r2SCAN+rVV10 gives NaLiMnTe2 (P3m1, #156) a modulus of elasticity in shear of 15 GPa and a Young's modulus of elasticity of 39 GPa. r2SCAN gives the CeHf7O16 (100) surface (P1, #1) a surface energy σ of 1.32 J/m2. r2SCAN gives ZnBe15O16 (R3m) a V/N of 7.1 A^3/atom. r2SCAN+rVV10 gives P2S3 (P2/c) a V/N of 23.0 A^3/atom.